First-principles data

Q: What does the study of doping limits (r²SCAN+rVV10, against HSE06's band edges) give for KInGe4Se6S4 [C2221]?
A: The n-type doping limit below the conduction-band bottom is 0.89 eV, the p-type doping limit above the valence-band top is 0.88 eV and the lower doping limit is 0.88 eV.

Task: estimate the the study of doping limits (r²SCAN, against HSE06's band edges) result for ordered Mg$_{0.5}$Hg$_{0.5}$S [#122].
Answer: n-type doping limit below the conduction-band bottom -0.16 eV

Task: estimate the the study of doping limits (r²SCAN, against HSE06's band edges) result for NaAg$_{2}$Mg$_{2}$Ga$_{3}$S$_{8}$ [#7].
Answer: n-type doping limit below the conduction-band bottom 0.91 eV, p-type doping limit above the valence-band top 0.71 eV and lower doping limit 0.71 eV

Task: estimate the the study of doping limits (r²SCAN, against HSE06's band edges) result for LiSr$_{4}$CuSe$_{2}$F$_{6}$ [#115].
Answer: n-type doping limit below the conduction-band bottom 2.08 eV

Q: What does the study of doping limits (r²SCAN, against HSE06's band edges) give for CsIr(SO$_{4}$)$_{2}$ [#148]?
A: The n-type doping limit below the conduction-band bottom is 2.78 eV and the p-type doping limit above the valence-band top is -1.77 eV.

Task: estimate the the study of doping limits (r²SCAN, against HSE06's band edges) result for Al$_{5}$C$_{3}$N [#186].
Answer: n-type doping limit below the conduction-band bottom 0.45 eV, p-type doping limit above the valence-band top 1.20 eV and higher doping limit 1.20 eV

Q: What does the study of doping limits (r²SCAN, against HSE06's band edges) give for Cs$_{2}$SnO$_{3}$ [#63]?
A: The n-type doping limit below the conduction-band bottom is 0.20 eV.

Q: What does the study of doping limits (r²SCAN+rVV10, against HSE06's band edges) give for LiCd$_{2}$Al$_{5}$Te$_{10}$ [#5]?
A: The n-type doping limit below the conduction-band bottom is 1.66 eV.

Q: What does the study of doping limits (r²SCAN+rVV10, against HSE06's band edges) give for SrSmInSeS3 [Pnma]?
A: The n-type doping limit below the conduction-band bottom is 0.34 eV, the p-type doping limit above the valence-band top is 0.90 eV and the lower doping limit is 0.34 eV.

Q: What does the study of doping limits (r²SCAN+rVV10, against HSE06's band edges) give for Li$_{8}$Ge$_{2}$TeSe$_{7}$ [#11]?
A: The n-type doping limit below the conduction-band bottom is 0.58 eV, the p-type doping limit above the valence-band top is 0.97 eV and the lower doping limit is 0.58 eV.

Task: estimate the the study of doping limits (r²SCAN, against HSE06's band edges) result for CdZnGe$_{2}$P$_{4}$ [#82].
Answer: n-type doping limit below the conduction-band bottom 0.25 eV and p-type doping limit above the valence-band top 0.13 eV

Task: estimate the the study of doping limits (r²SCAN+rVV10, against HSE06's band edges) result for LiBSe$_{2}$ [#122].
Answer: n-type doping limit below the conduction-band bottom 1.58 eV

Q: What does the study of doping limits (r²SCAN, against HSE06's band edges) give for SrSi$_{7}$P$_{10}$ [#1]?
A: The n-type doping limit below the conduction-band bottom is -0.51 eV and the p-type doping limit above the valence-band top is 0.40 eV.

Task: estimate the the study of doping limits (r²SCAN, against HSE06's band edges) result for BaSrTaNbO$_{7}$ [#8].
Answer: n-type doping limit below the conduction-band bottom -0.83 eV

Q: What does the study of doping limits (r²SCAN, against HSE06's band edges) give for Cu$_{6}$GeSi$_{2}$S$_{9}$ [#9]?
A: The n-type doping limit below the conduction-band bottom is 0.76 eV.

Q: What does the study of doping limits (r²SCAN, against HSE06's band edges) give for 2H-CuAlO2 [P63/mmc]?
A: The n-type doping limit below the conduction-band bottom is 1.27 eV and the p-type doping limit above the valence-band top is -1.50 eV.

Q: What does the study of doping limits (r²SCAN, against HSE06's band edges) give for hexagonal diamond Si?
A: The n-type doping limit below the conduction-band bottom is -1.16 eV, the p-type doping limit above the valence-band top is -1.53 eV and the lower doping limit is -1.53 eV.

Task: estimate the the study of doping limits (r²SCAN+rVV10, against HSE06's band edges) result for HfZrI8 [P2/c].
Answer: n-type doping limit below the conduction-band bottom -0.67 eV

Task: estimate the the study of doping limits (r²SCAN+rVV10, against HSE06's band edges) result for half-Heusler ZrPdGe.
Answer: n-type doping limit below the conduction-band bottom -0.61 eV

Q: What does the study of doping limits (r²SCAN, against HSE06's band edges) give for Li$_{2}$ZnZr$_{2}$N$_{4}$ [#6]?
A: The n-type doping limit below the conduction-band bottom is 1.20 eV.

Q: What does the study of doping limits (r²SCAN+rVV10, against HSE06's band edges) give for AlIrCl$_{6}$ [#43]?
A: The n-type doping limit below the conduction-band bottom is 0.76 eV and the p-type doping limit above the valence-band top is -1.35 eV.

Q: What does the study of doping limits (r²SCAN, against HSE06's band edges) give for Cu2SiO3 [P212121]?
A: The n-type doping limit below the conduction-band bottom is 1.43 eV and the p-type doping limit above the valence-band top is -0.17 eV.

Task: estimate the the study of doping limits (r²SCAN, against HSE06's band edges) result for Mg$_{24}$Zn$_{7}$RuO$_{32}$ [#221].
Answer: n-type doping limit below the conduction-band bottom 2.45 eV

Task: estimate the the study of doping limits (r²SCAN, against HSE06's band edges) result for YBeSiN3 [Cc].
Answer: n-type doping limit below the conduction-band bottom -0.78 eV